Computed values

gas-phase reaction GeH4 + HCOOH → GeH3OCHO + H2 by transition-state theory with Eckart tunneling on ωB97M-V//ωB97X-D3(BJ) (remark: this method missed its lab check on rates) → log₁₀[k_∞(100 °C)/(cm³ molec⁻¹ s⁻¹)] -34.8, log₁₀[k_∞(200 °C)/(cm³ molec⁻¹ s⁻¹)] -30.1, log₁₀[k_∞(300 °C)/(cm³ molec⁻¹ s⁻¹)] -27.1, log₁₀[k_∞(400 °C)/(cm³ molec⁻¹ s⁻¹)] -24.9
gas-phase ligand exchange RhCp(CO)2 + AlCl3 → RhCl(CO)2 + AlCpCl2 by transition-state theory with Eckart tunneling on PBE0-D3(BJ)//ωB97X-D3(BJ) (remark: not checked against measurements; in ωB97M-V at 300 °C it's limited by the products' separation, so only an upper bound) → log₁₀[k_∞(100 °C)/(cm³ molec⁻¹ s⁻¹)] -28.2, log₁₀[k_∞(200 °C)/(cm³ molec⁻¹ s⁻¹)] -23.9, log₁₀[k_∞(300 °C)/(cm³ molec⁻¹ s⁻¹)] -21.2, log₁₀[k_∞(400 °C)/(cm³ molec⁻¹ s⁻¹)] -19.2
formation of Mo(BCl2O)ClF4 from MoOF4 and BCl3 via gas-phase addition by transition-state theory with Eckart tunneling on PW6B95-D3(BJ)//ωB97X-D3(BJ) (remark: not checked against measurements; may be far slower at low pressure) → log₁₀[k_∞(100 °C)/(cm³ molec⁻¹ s⁻¹)] -23.8, log₁₀[k_∞(200 °C)/(cm³ molec⁻¹ s⁻¹)] -21.8, log₁₀[k_∞(300 °C)/(cm³ molec⁻¹ s⁻¹)] -20.5, log₁₀[k_∞(400 °C)/(cm³ molec⁻¹ s⁻¹)] -19.6
the gas-phase silylation Pt(CH3)2(cod) + Si2H6 → Pt(SiH3)(CH3)(cod) + SiH3CH3, cod: 1,5-cyclooctadiene by transition-state theory with Eckart tunneling on ωB97M-V//ωB97X-D3(BJ) (remark: not checked against measurements) → log₁₀[k_∞(100 °C)/(cm³ molec⁻¹ s⁻¹)] -25.9, log₁₀[k_∞(200 °C)/(cm³ molec⁻¹ s⁻¹)] -23.8, log₁₀[k_∞(300 °C)/(cm³ molec⁻¹ s⁻¹)] -22.3, log₁₀[k_∞(400 °C)/(cm³ molec⁻¹ s⁻¹)] -21.3
homogeneous gas-phase silylation step SnCl2 + SiH4 → Sn(SiH3)Cl + HCl by transition-state theory with Eckart tunneling on CCSD(T)//ωB97X-D3(BJ) (remark: not checked against measurements; its basis overbinds saddles with such heavy atoms, so the barrier is probably too low) → log₁₀[k_∞(100 °C)/(cm³ molec⁻¹ s⁻¹)] -32.6, log₁₀[k_∞(200 °C)/(cm³ molec⁻¹ s⁻¹)] -28.3, log₁₀[k_∞(300 °C)/(cm³ molec⁻¹ s⁻¹)] -25.5, log₁₀[k_∞(400 °C)/(cm³ molec⁻¹ s⁻¹)] -23.5
the gas-phase ligand exchange MoOCl3 + SiH(CH3)3 → MoH(O)Cl2 + SiCl(CH3)3 by transition-state theory with Eckart tunneling on r2SCAN-D4//ωB97X-D3(BJ) (remark: not checked against measurements) → log₁₀[k_∞(100 °C)/(cm³ molec⁻¹ s⁻¹)] -19.1, log₁₀[k_∞(200 °C)/(cm³ molec⁻¹ s⁻¹)] -18.4, log₁₀[k_∞(300 °C)/(cm³ molec⁻¹ s⁻¹)] -17.9, log₁₀[k_∞(400 °C)/(cm³ molec⁻¹ s⁻¹)] -17.5
gas-phase protolysis Ir(EtCp)(chd) + HI → Ir(chd)I + EtCpH, EtCpH: 1-ethylcyclopentadiene, chd: 1,3-cyclohexadiene by transition-state theory with Eckart tunneling on PBE0-D3(BJ)//ωB97X-D3(BJ) (remark: the same calculation in ωB97M-V missed its lab check on rates) → log₁₀[k_∞(100 °C)/(cm³ molec⁻¹ s⁻¹)] -23.6, log₁₀[k_∞(200 °C)/(cm³ molec⁻¹ s⁻¹)] -21.6, log₁₀[k_∞(300 °C)/(cm³ molec⁻¹ s⁻¹)] -20.3, log₁₀[k_∞(400 °C)/(cm³ molec⁻¹ s⁻¹)] -19.4
gas-phase reaction Hf(CH3)2Cp2 + Si(OH)2(OSiH3)2 → Hf(OSi(OH)(OSiH3)2)(CH3)2Cp + CpH, second reactant: a molecular model of a geminal silanol; surface modeled: silica by transition-state theory with Eckart tunneling on PW6B95-D3(BJ)//ωB97X-D3(BJ) (remark: not checked against measurements; part of the path wasn't followed, so the barrier may be higher) → log₁₀[k_∞(100 °C)/(cm³ molec⁻¹ s⁻¹)] -25.5, log₁₀[k_∞(200 °C)/(cm³ molec⁻¹ s⁻¹)] -23.9, log₁₀[k_∞(300 °C)/(cm³ molec⁻¹ s⁻¹)] -22.8, log₁₀[k_∞(400 °C)/(cm³ molec⁻¹ s⁻¹)] -22.0